Task: estimate the rigid-ion Morse (force field) result for BaZnO2 (barium zincate) (space group P3_121) (biaxially strained by -2.4% in the (10-10) plane, cell otherwise fixed).
Answer: strain energy 10.80 meV/atom and direction-averaged in-plane stress σip (positive for tension) -4.443 GPa

Q: What does SOGGA give for Cu2CdGeS2Te2 (space group Fmm2) (-0.75% strain applied along the [001] axis)?
A: The strain energy is 0.178 meV/atom and the uniaxial stress (+ tensile, − compressive) is -0.322 GPa.